DFT results

| formula | space group | theory | result |
|---|---|---|---|
| C₁₆H₆AuCuF₁₀N₂ | P1 | r2SCAN+rVV10 | C45 -0.7 GPa; C46 -4.1 GPa; C56 -1.1 GPa |
| Bi₂Cu₂O₄S₂Zr | I4/mmm | r²SCAN | per-atom electron population of the occupied Bi(6s) states 1.8; band center ε_6s − E_VBM of occupied Bi states -10.11 eV; per-atom electron population of the occupied Bi(6p) states 1.4; band center ε_6p − E_VBM of occupied Bi states -5.44 eV; per-atom electron population of the occupied Cu(3d) states 9.8; band center ε_3d − E_VBM of occupied Cu states -2.15 eV |
| tachyhydrite (CaMg₂Cl₆·12H₂O) | - | HSE | calculated minimum direct energy gap 6.78 eV; calculated band gap with SOC 6.76 eV |
| CrO₈S₂ | P1 | r2SCAN+U | mean atomic volume 12.8 Å^3/atom |
| YGa3 | R-3m | r²SCAN | unscreened plasma energy of the conduction electrons 4.14 eV; minimum Drude plasma frequency over polarization directions 3.56 eV; lowest-energy plasmon 14.22 eV; plasmonic quality factor −ε_1/ε_2 at 633 nm 0.39; solar absorptance of an opaque sample 32 %; T_lum (film thickness 10 nm) 13 % |
| Si₂C₂H₃Cl₅ | P-1 | r2SCAN+rVV10 | K/G 1.87; longitudinal speed of sound 3.01 km s⁻¹; transverse speed of sound 1.68 km s⁻¹; mean sound velocity v_m 1.87 km s⁻¹; Debye temperature (Θ_D) 211 K; minimum lattice thermal conductivity 0.51 W m-1 K-1 |
| Ca-Y-Sn compound Ca₂YSn₉ | P4/mmm | r²SCAN | bulk elastic modulus 54 GPa |
| CsMgAuS₂ (cesium magnesium gold sulfide) | Cmme | r2SCAN+rVV10 | E_above_hull 0.0 meV per atom; cohesive energy 3.73 eV/atom; density ρ 5.24 g/cm^3; formation enthalpy with spin-orbit coupling -1.212 eV/atom |